First-principles data

Q: What does r2SCAN on r2SCAN+rVV10 geometries give for a surface O atom (bonded to Hf, and to Si of the adsorbate; accepting an H bond from O; level with the adsorbate-free surface's top heavy atom) beside the adsorbed product of the step O-SiMe2(NMe2)* + H2O → O-SiMe2(OH)* + HNMe2 (earlier: SiMe2(NMe2)2 binds at O-H and loses NMe2 as HNMe2) on hydroxylated (-111) surface of monoclinic HfO2 with 2.3 terminal and 2.3 bridging OH groups per nm² (adsorbed at a surface density of 0.76 × 10¹⁴ per cm²) (remark: the product may have lower forms)?
A: The O Bader charge (ground state) is -1.50 e and the atoms-in-molecules (AIM) charge on O with the core vacancy present and its charge counted is -0.86 e.

Q: What does HSE06 give for an oxygen–gallium divacancy (V(O)–V(Ga)) in InGaZnO4 (IGZO) (No. 10) (cation-ordered structure, O site coordinated by 2 Ga + 2 Zn (mean distance 1.99 Å), total magnetic moment 2 μB for q = +1 and 1 μB for q = 0) (remark: one charge is never the lowest (negative U); such values missed their lab check)?
A: The ΔE_rel at q = +1, initial geometry q = 0 is 0.85 eV, the S (q = +1, from the q = 0 geometry) is 28, the effective mode energy in charge state +1, one-dimensional +1/0 configuration coordinate is 24 meV, the ΔE_rel at q = 0, initial geometry q = +1 is 1.13 eV, the S (q = 0, from the q = +1 geometry) is 33 and the effective mode energy in charge state 0, one-dimensional +1/0 configuration coordinate is 30 meV.

Task: estimate the transition-state theory on rev-vdW-DF2//r2SCAN+rVV10 result for the reaction O-H* + BuCHCH2 → O-(BuCHCH2·H)* (BuCHCH2 = 1-hexene) on methylated a-SiO2 (SiOCH model) with 2.8 Si-CH3 and 1.4 OH per nm² (1.45 nm² supercell, gas pressure 10 Pa) (remark: this method missed its lab check on sticking probabilities; one patch of a glass that a learned potential made; the slab may have a lower form).
Answer: log₁₀ of the net reaction rate per surface site (s⁻¹) at 150 °C, side reactions ignored -14.5, log₁₀ of the net reaction rate per surface site (s⁻¹) at 250 °C, side reactions ignored -12.0, log₁₀ of the net reaction rate per surface site (s⁻¹) at 350 °C, side reactions ignored -10.2 and log₁₀ of the net reaction rate per surface site (s⁻¹) at 450 °C, side reactions ignored -9.2

Q: What does r2SCAN+rVV10 give for a C atom (bonded to H and 2 C, and to Mo of the surface; C-C 1.44 to 1.47 Å, C-surface Mo 2.15 Å) of intact adsorbed thiophene on adsorbate-free Mo (110) facet (adsorbed at a surface density of 0.89 × 10¹⁴ per cm²) (remark: at best metastable, as a reacted form is lower)?
A: The d(C–H) is 1.08 Å and the z − z(top heavy atom of the adsorbate-free surface) is 2.2 Å.

Q: What does rev-vdW-DF2//r2SCAN+rVV10 give for the etch step (*Si)(*SiH)2Si(OH) + HF(g) → (*Si)(*SiH)SiF(OH) + *SiH2 (HF breaking the Si-Si chain bond) on (110) surface of silicon with every outermost atom terminated by a single hydrogen atom (1.25 nm² supercell) (remark: not checked against measurements)?
A: The adsorption energy ΔE_ads of the unreacted species (more negative = more strongly bound) is -0.43 eV and the reaction energy from separated reactants to product is -0.14 eV.

Task: estimate the r2SCAN+rVV10//rev-vdW-DF2 result for the reaction Ru(CH2CHCHCH2)(PhEt)* + O* → Ru(CH2CHCHCH2)* + cyclo[C(CH2CH3)CH(O)CHCHCHCH]* on Ru(10-11) (PhEt: ethylbenzene) (remark: this method puts whole depositions too far uphill).
Answer: ΔEr (each adsorbed species calculated separately) 0.93 eV

Task: estimate the LAK on r2SCAN geometries result for an In atom (bonded to 5 O; 2.66 Å from the defect) at interstitial H (charge -1; as a hydroxyl; nearest metals Zn at 2.5 Å, Ga at 2.5 Å, In at 2.7 Å, Ga at 2.8 Å and Ga at 2.8 Å) in amorphous indium gallium zinc oxide with an atomic ratio of In:Ga:Zn = 2:2:1 (remark: such values missed their lab check, which had only other elements; a learned potential made the glass; metals trap two of the electrons, and in HSE06 such forms are almost never as stable as charge +1).
Answer: ¹¹⁵In quadrupolar coupling constant C_Q 264 MHz

Q: What does scalar-relativistic PBE0 give for a pair of neutral Na and S atoms in vacuum (b = 0 trajectory on the lowest electronic state found, as a function of relative translational energy) (remark: not checked against measurements)?
A: The internuclear separation at closest approach for E = 1 eV is 1.743 Å, the internuclear separation at closest approach for E = 3 eV is 1.623 Å, the internuclear separation at closest approach for E = 10 eV is 1.384 Å, the internuclear separation at closest approach for E = 30 eV is 1.084 Å, the internuclear separation at closest approach for E = 100 eV is 0.798 Å and the internuclear separation at closest approach for E = 300 eV is 0.590 Å.

Q: What does harmonic transition-state theory on rev-vdW-DF2 give for the reaction CFO* → CO* + F* on Rh(211) (remark: this method missed its lab check on barriers; the saddle is mainly another motion than the bond's breaking)?
A: The log10(kf/s⁻¹) at 200 °C is 9.1, the log10(kf/s⁻¹) at 300 °C is 9.8, the log10(kf/s⁻¹) at 400 °C is 10.3 and the log10 kb (s⁻¹ per site, unit coverages) at 300 °C is -1.2.

Task: estimate the HSE06-D3(BJ)//r2SCAN+rVV10 with a ωB97M-V cluster correction result for the reaction SiH3CH3(g) + H* → SiH2CH3* + H2(g) (exchange with a surface group; the two bonds swap partners) at a surface Ge atom next to Si on H-passivated Si(001)-2×1 (2.36 nm² surface cell) (remark: not checked against measurements; a state may be no true minimum).
Answer: pre-desorption reaction energy E_rxn (vs. separated reactants) -0.34 eV and energy of desorption of the volatile reaction product 0.03 eV